Within rev-vdW-DF2, C2H2 adsorbed on Al/Cu-terminated θ-CuAl2(101) (remark: this method missed its lab check on binding energies) is found to have a harmonic free energy of adsorption at 10 Pa and 200 °C of -0.75 eV, a harmonic free energy of adsorption at 10 Pa and 300 °C of -0.49 eV and a harmonic free energy of adsorption at 10 Pa and 400 °C of -0.24 eV.

Mn on Ga's site next to Zn on Ga's site in wurtzite GaN in P63mc (charge 0, spin 3/2, about Cs symmetry, nucleus: Mn with 4 N at 1.81 to 1.94 Å, part of the defect and with the most spin) was studied in PBEsol on HSE06 geometries (remark: not checked against measurements), where its nuclear quadrupole coupling constant of ⁵⁵Mn equals 66.2 MHz.

Within r2SCAN, B on C's site next to Mg on Si's site in 4H-SiC in P63mc (on the hexagonal site of Si and the quasi-cubic site of C, net spin 2 μB at charge +1 and 1 μB at charge 0, in a metastable form at charge +1) (remark: one charge is never the lowest (negative U); such values missed their lab check) is found to have a PL band width W(0 K) for electron capture by the +1 state of 0.31 eV.

Within r2SCAN ΔSCF on r2SCAN+rVV10 geometries, an O atom (bonded to Mo; one of 2 alike) of intact adsorbed MoO2Cl2 on (OH + H)/AlN(10-10) (one Al-OH bond per top Al, one N-H bond per top N) (surface concentration Γ = 1.08 nm⁻²) (remark: its lab check passed, but had no case like this; the surface is metastable, as it has a lower form) is found to have an O 1s binding energy (referenced to the vacuum level of the adsorbate-free surface, calibrated to one measured line) of 535.76 eV.

Within HSE06, Fe on Hf's site in HfSiO4 in I41/amd (charge +1, spin 7/2, about C1 symmetry, nucleus: O with 1 Si at 1.69 Å and 1 Fe at 2.12 Å, 2.12 Å from the atom with the most spin) is found to have a N_p↑ − N_p↓ in the atom's PAW sphere of 0.596 electrons.

the aqueous-phase reaction of H2O with GeH2(GeH3)-GeH3 (Ge cluster model) that breaks the Ge-Ge bond (no added explicit waters, c(etchant) = 1 mol dm⁻³, adduct-free direct pathway) was studied in DLPNO-CCSD(T)/CBS//B3LYP-D4 plus ωB97M-V/SMD solvation (remark: this method missed its lab check; the change with temperature is unreliable; ωB97M-V's barriers for Ge and SiGe are far above those from measured etch rates), where its log10 of the per-bond transition state theory rate in s⁻¹ at 80 °C in pure H2O equals -19.1 and its log10 of the per-bond transition state theory rate in s⁻¹ at 160 °C in pure H2O equals -13.9.

interstitial O near the interface of amorphous Al2O3 on amorphous InGa3Zn2O8 (2.4 Å into the amorphous Al2O3 from interface 1, bonded to 3 Al + 1 O at charge 0, bonded to 4 Al at charge -2, Fermi level at the VBM of amorphous InGa3Zn2O8, against O2 molecules) was studied in r2SCAN (remark: one site in one model; not checked against measurements), where its defect formation energy in charge state 0 equals 0.68 eV, its defect formation energy in charge state -1 equals 2.16 eV and its defect formation energy in charge state -2 equals 3.46 eV.

the second transition state in the aqueous cleavage of the Si-P bond of Si(OH)3-PH2 (a cluster model of phosphorus-doped silicon) by OH⁻ (3 further explicit waters, etchant at 1 mol/L, associative path; at this point: Si-P breaks) was studied in ωB97M-V/SMD//B3LYP-D4, where its WBI(Si–P_leaving) equals 0.39, its q_IAO(central Si) equals 1.79 e and its charge of the departing P atom in the intrinsic atomic orbital basis equals -0.57 e.

boron at the coincidence interface joining Ru(0001) to β-Si3N4(0001) (1 solute per 1.58 nm², 25:3 surface unit cell match, twist angle 30°, Si3N4 strain 2.6% and 2.6%) was studied in r2SCAN (remark: this method missed its lab check; an idealized interface, with no sites tried inside the Si3N4; a lower, rearranged form isn't counted; the fracture surfaces are metastable; includes a transfer of charge that parted faces wouldn't have), where its solute-induced change in the work of separation per solute atom in the Rice-Wang model, solute on the Si3N4 side after fracture (negative = embrittling) equals 0.55 eV and its change in Griffith work of interfacial separation due to the solute, per unit area, solute on the Si3N4 free surface after cleavage equals 0.06 J m⁻².

One CH4 molecule in non-crystalline As2Se3 (static, min.-energy site, 1 cell, d(center–nearest atom) = 2.63 Å in pristine glass, min. contact d(H···Se) = 2.70 Å) was studied in r2SCAN+rVV10 (remark: a learned potential made the glass), where its overall charge on the molecule by Bader partitioning equals -0.04 e, its greatest distance between bonded atoms of the molecule equals 1.094 Å, its largest single-atom displacement of the glass network equals 0.85 Å and its energy cost of deforming the glass equals 0.16 eV.

Within r2SCAN, a substitutional C impurity at the O site paired with a substitutional La impurity at the Hf site (CO–LaHf) in m-hafnia (minimum-energy configuration at every charge state) (remark: the supercell may bias an open shell's anisotropy; not checked against measurements) is found to have a rate of change of the formation energy with equibiaxial tensile strain in (001), charge -2, Fermi level at the top of the valence band of -415 meV/% and a formation energy strain slope, uniaxial tension ∥ [100], q = -2, E_F − E_VBM = 0 of -187 meV/%.

The etch step (*Ge)2GeF2 + F(g) → (*Ge)GeF3 + *Ge• (F• breaking the Ge-Ge back bond; once the site has reacted with 1 F2) on Ge(100)-(2×1), with one F on each dimer atom (1.28 nm² cell) was studied in HSE06-D3(BJ)//r2SCAN+rVV10 with a ωB97M-V cluster correction (remark: not checked against measurements; its electronic state is in doubt), where its reaction energy from the separated reactants to the product equals -2.97 eV.